DFT results

r2SCAN predicts that orthorhombic Y4AuInO (space group Cmcm, No. 63) has a states at Fermi level with spin-orbit coupling of 0.31 per eV per atom.
r2SCAN predicts that bcc mercury has a states at Fermi level with spin-orbit coupling of 0.20 per eV per atom.
r²SCAN+rVV10 predicts that monoclinic InUI6 (space group C2/m, No. 12) has a states at Fermi level with spin-orbit coupling of 0.26 per eV per atom.
r2SCAN predicts that Au5Sn (space group P-1) has a states at Fermi level with spin-orbit coupling of 0.33 per eV per atom.
r2SCAN gives monoclinic Na3Pa2TiSe6 (space group C2/m, No. 12) a states at Fermi level with spin-orbit coupling of 0.38 per eV per atom.
r2SCAN predicts that W2Ru5AlB2 (space group P4/mbm) has a states at Fermi level with spin-orbit coupling of 0.21 per eV per atom and a cohesive energy with spin-orbit coupling of 6.56 eV/atom.
r2SCAN gives monoclinic Hf4CoNiAs2 (space group Pm, No. 6) a states at Fermi level with spin-orbit coupling of 0.45 per eV per atom.
r2SCAN predicts that tetragonal ordered Zr0.25Ti0.75Au (space group P4mm, No. 99) has a states at Fermi level with spin-orbit coupling of 0.49 per eV per atom.
r2SCAN gives monoclinic Fe2Sb3Se (space group Pm, No. 6) a states at Fermi level with spin-orbit coupling of 0.37 per eV per atom.
r2SCAN predicts that tetragonal Ag6ZnSb (space group P4/mmm, No. 123) has a states at Fermi level with spin-orbit coupling of 0.31 per eV per atom.
r2SCAN gives CuAg2Au2Zn (space group Pmc21) a states at Fermi level with spin-orbit coupling of 0.23 per eV per atom.
r2SCAN predicts that hexagonal Hf6PdBi2 (space group P-62m, No. 189) has a states at Fermi level with spin-orbit coupling of 0.53 per eV per atom.
r²SCAN+rVV10 gives monoclinic CaY2ScBi4 (space group P2/m, No. 10) a states at Fermi level with spin-orbit coupling of 0.27 per eV per atom.
r2SCAN predicts that SrPt4Ag (space group F-43m) has a states at Fermi level with spin-orbit coupling of 0.41 per eV per atom.
r2SCAN predicts that Fe5Ni6Ir (space group Immm) has a states at Fermi level with spin-orbit coupling of 0.56 per eV per atom and a cohesive energy with spin-orbit coupling of 4.84 eV/atom.
r2SCAN gives monoclinic Ti8CoSb2 (space group C2/m, No. 12) a states at Fermi level with spin-orbit coupling of 0.64 per eV per atom.